Calculated properties

formula & symmetry & method & result \\
\hline
CsNaNpBr6 & P-31c & r2SCAN+rVV10 & formation enthalpy -1.78 eV atom⁻¹ \\
W5O11(PO4)2 & P2_1 & r2SCAN+U & intraband plasma frequency 2.38 eV; rms Fermi velocity ⟨v_F²⟩^(1/2) 6.95 ×10⁵ m/s; ρλ 61.6 ×10⁻¹⁶ Ω m²; smallest intraband plasma frequency 0.03 eV; plasma frequency along the direction where it is highest 3.08 eV; ρλ along the most favorable axis 36.5 ×10⁻¹⁶ Ω m² \\
LiCoCl3 & P2_1/m & HSE06 & highest Co on-site moment magnitude within atom-centered spheres 2.59 Bohr magnetons \\
Sc6Sn2CN & P4/mmm & r2SCAN & R(450 nm) 39 %; R(550 nm) 41 %; R(633 nm) 37 %; R(650 nm) 39 % \\
Ca2CuAl2 & Immm & r2SCAN & perceptual lightness L* 81; a* 3; b* value 2; C* (CIELAB color) 4 \\
C4H12AuN & P4/nmm & r2SCAN+rVV10 & VB1–VB2 splitting 0.00 eV \\
Ca5Zn & P4/mmm & r2SCAN & interband part of Im ε(ω) at a photon energy of 0.5 eV 53; interband part of Im ε(ω) at a photon energy of 0.75 eV 26; interband part of Im ε(ω) at a photon energy of 1 eV 14; interband part of Im ε(ω) at a photon energy of 1.25 eV 13; interband part of Im ε(ω) at a photon energy of 1.5 eV 10; interband part of Im ε(ω) at a photon energy of 2 eV 4.1 \\
Ca2Al3 & Fdd2 & r2SCAN & interband part of Im ε(ω) at a photon energy of 0.5 eV 77; interband part of Im ε(ω) at a photon energy of 0.75 eV 48; interband part of Im ε(ω) at a photon energy of 1 eV 46; interband part of Im ε(ω) at a photon energy of 1.25 eV 42; interband part of Im ε(ω) at a photon energy of 1.5 eV 31; interband part of Im ε(ω) at a photon energy of 2 eV 19 \\